Simulation summary

rhombohedral Ti3Re23Si3 (No. 160); r2SCAN meta-GGA (remark: with spin-orbit coupling); decomposition energy ΔE_d (compound minus competing phases): 41 meV per atom
trigonal TlSnSbO6 (No. 149); r2SCAN meta-GGA; decomposition energy ΔE_d (compound minus competing phases): 35 meV per atom
monoclinic Na2DyReO6 (No. 14); r2SCAN meta-GGA (remark: with spin-orbit coupling); decomposition energy ΔE_d (compound minus competing phases): 43 meV per atom
tetragonal Fe6GaSb3 (No. 123); r2SCAN meta-GGA (remark: with spin-orbit coupling); decomposition energy ΔE_d (compound minus competing phases): 152 meV per atom
monoclinic RbZr5ON5 (No. 11); r2SCAN meta-GGA; decomposition energy ΔE_d (compound minus competing phases): 34 meV per atom; electronic density of states at the Fermi level N(E_F): 0.10 per eV per atom
trigonal Al5Si4C4N5 (No. 156); r2SCAN+rVV10; decomposition energy ΔE_d (compound minus competing phases): 32 meV per atom; E_coh per atom: 6.20 eV per atom
Zr3Au2C2 (R-3m); r2SCAN meta-GGA (remark: with spin-orbit coupling); decomposition energy ΔE_d (compound minus competing phases): 48 meV per atom
triclinic LiCu15InB15S32 (No. 1); B3LYP; decomposition energy ΔE_d (compound minus competing phases): 94 meV per atom
rhombohedral Sc2Hf5Nb3C10 (No. 166); r2SCAN meta-GGA; decomposition energy ΔE_d (compound minus competing phases): 3 meV per atom
BaH2S4 (P21); rev-vdW-DF2; decomposition energy ΔE_d (compound minus competing phases): 44 meV per atom
monoclinic CsSc16Hf12B6S24 (No. 10); r2SCAN+rVV10; decomposition energy ΔE_d (compound minus competing phases): 30 meV per atom; electronic density of states at the Fermi level N(E_F): 0.36 per eV per atom
triclinic LiCu5Mg3Zn4Al4Se16 (No. 1); r2SCAN meta-GGA; decomposition energy ΔE_d (compound minus competing phases): 36 meV per atom
Cs4Rb2C32Te9 (Pmm2); r2SCAN+rVV10; decomposition energy ΔE_d (compound minus competing phases): 40 meV per atom; electronic density of states at the Fermi level N(E_F): 0.11 per eV per atom
trigonal HgAl2S3 (No. 164); r2SCAN meta-GGA (remark: with spin-orbit coupling); decomposition energy ΔE_d (compound minus competing phases): 45 meV per atom
Cd14SnTe16 (P-42m); r2SCAN+rVV10; decomposition energy ΔE_d (compound minus competing phases): 7 meV per atom
In8ZrRu(BO3)10 (P1); r2SCAN meta-GGA; decomposition energy ΔE_d (compound minus competing phases): 44 meV per atom
trigonal Sc6B8NF (No. 156); r2SCAN meta-GGA; decomposition energy ΔE_d (compound minus competing phases): 23 meV per atom
trigonal actinium oxide (Ac2O3) (No. 164); HSE06 hybrid DFT; decomposition energy ΔE_d (compound minus competing phases): 8 meV per atom
orthorhombic Ba4Cu3O6(CO3) (No. 44); r2SCAN+U; decomposition energy ΔE_d (compound minus competing phases): 44 meV per atom
Pt2GeAsS2 (P21); r2SCAN meta-GGA (remark: with spin-orbit coupling); decomposition energy ΔE_d (compound minus competing phases): 58 meV per atom
Au2TiWO6 (C2); r2SCAN+U (remark: with spin-orbit coupling); decomposition energy ΔE_d (compound minus competing phases): 132 meV per atom
rhombohedral Ga10Se13 (No. 146); r2SCAN+rVV10; decomposition energy ΔE_d (compound minus competing phases): 24 meV per atom
triclinic Ag23PbHgO4(PO4)7 (No. 1); r2SCANh; decomposition energy ΔE_d (compound minus competing phases): 29 meV per atom
tetragonal zinc metaborate (ZnB2O4) (No. 82); r2SCAN+rVV10; decomposition energy ΔE_d (compound minus competing phases): 28 meV per atom